{"formula": "RhNi3Al4", "sg": "Im-3m, #229", "xc": "PBEsol", "resistivity at 300 K [μΩ cm]": 12.3}